Computed values

Task: estimate the ωB97M-V//ωB97X-D3(BJ) result for the gas-phase DEA channel GaH3(CO) + e⁻ → GaH3⁻ + CO (remark: not checked against measurements).
Answer: thermodynamic threshold energy at 0 K 0.02 eV

Task: estimate the r2SCAN+rVV10 result for pseudomorphic Al on Zn(0001) (2 monolayers).
Answer: electron work function 4.08 eV, minimum first-layer–substrate Zn distance 2.92 angstrom and magnitude of the Hirshfeld spin population N↑ − N↓ per atom in the top layer 0.00 μB

Task: estimate the HISS result for an O vacancy near the monoclinic-HfO2(001)/amorphous-SiO2 interface (5.9 Å into the monoclinic HfO2 from interface 2, at a site bonded to 3 Hf) (remark: one site in one model; the same calculation in HSE06 missed its lab check).
Answer: trap level E_t(+2/+1) above E_V of monoclinic HfO2 4.38 eV, trap level E_t(+1/0) above E_V of monoclinic HfO2 4.82 eV, trap level E_t(0/-1) above E_V of monoclinic HfO2 6.16 eV and trap level E_t(-1/-2) above E_V of monoclinic HfO2 6.37 eV

Task: estimate the PBEsol ΔSCF on r2SCAN+rVV10 geometries result for a surface Rh atom (bonded to H and 9 Rh, and to Si of the adsorbate; 0.2 Å above the adsorbate-free surface's top heavy atom) beside reacted SiH(NMe2)3 (split into C6H18N3Si (on Rh) and H (on Rh)) on bare (111)-oriented rhodium surface (coverage 1.01 per nm²) (remark: its lab check passed, but had no case like this; other products may be lower).
Answer: BE(Rh 3d5/2) relative to the Fermi edge with single-line experimental calibration 307.04 eV and Rh 3d5/2 BE shift from the substrate signal -0.18 eV